DFT results

| crystal | case | theory | d_min(La–O) [Å] |
|---|---|---|---|
| gaseous La(OAc)3⁺ | doublet, rearranged, cation of: tris(acetato)lanthanum | ωB97X-D3(BJ) | 2.386 |